Simulation summary

HSE06 hybrid DFT predicts that Ga on Zr's site in monoclinic ZrO2 (space group P21/c) (charge 0, spin 1/2, about C1 symmetry, nucleus: O with 1 Ga at 1.91 Å and 2 Zr at 2.03 to 2.15 Å, 2.74 Å from the atom with the most spin) (remark: a lower, rearranged state exists) has a ¹⁷O Fermi contact term of -3.51 MHz, a ¹⁷O anisotropic hfi parameter (A∥ − a)/2 of -3.57 MHz, a ¹⁷O quadrupolar coupling constant C$_Q$ of -2.34 MHz, a quadrupole asymmetry parameter of 0.21, a local spin population from Voronoi analysis of 0.018 electrons and a N$_s$↑ − N$_s$↓ in the atom's PAW sphere of 0.001 electrons.

HSE06 hybrid DFT gives the $\mathrm{Al_{Hf}}$–$\mathrm{H_{i}}$ complex in HfO$_2$ (space group Pca2$_1$) (charge +1, spin 1/2, about C1 symmetry, nucleus: O with 3 Hf at 2.08 to 2.20 Å and 1 O at 2.29 Å, 2.29 Å from the atom with the most spin) (remark: a lower, rearranged state exists; the electron may be partly the host's own) a ¹⁷O Fermi contact term of -52.0 MHz, a ¹⁷O anisotropic hfi parameter (A∥ − a)/2 of -53.0 MHz, a ¹⁷O quadrupolar coupling constant C$_Q$ of -4.17 MHz, a quadrupole asymmetry parameter of 0.17, a local spin population from Voronoi analysis of 0.321 electrons and a N$_s$↑ − N$_s$↓ in the atom's PAW sphere of 0.009 electrons.

r2SCAN on HSE06 geometries predicts that Y on Zr's site next to a vacancy of O in HfZrO4 (space group Pc) (polar orthorhombic phase, Hf and Zr in alternate (001) planes, charge 0, spin 1/2, on the O site with 1 Hf and 2 Zr at a mean 2.11 Å, about C1 symmetry, nucleus: O with 2 Hf at 2.08 to 2.16 Å, 1 Zr at 2.13 Å and 1 Y at 3.00 Å, 4.78 Å from the atom with the most spin) (remark: in a test radical the isotropic part was over 25% off the all-electron value) has a ¹⁷O Fermi contact term of -10.1 MHz and a ¹⁷O anisotropic hfi parameter (A∥ − a)/2 of -3.68 MHz.

PBEsol on HSE06 geometries predicts that the $\mathrm{Ga_{Al}}$–$\mathrm{Vac_{Al}}$ complex in α-Al$_2$O$_3$ (charge 0, spin 3/2, about C1 symmetry, nucleus: O with 4 Al at 1.86 to 2.07 Å, 4.82 Å from the atom with the most spin) (remark: a state with opposed spins is lower; the ground state is unsure) has a ¹⁷O Fermi contact term of -7.88 MHz, a ¹⁷O anisotropic hfi parameter (A∥ − a)/2 of -8.27 MHz, a ¹⁷O quadrupolar coupling constant C$_Q$ of 3.25 MHz and a local spin population from Voronoi analysis of 0.151 electrons.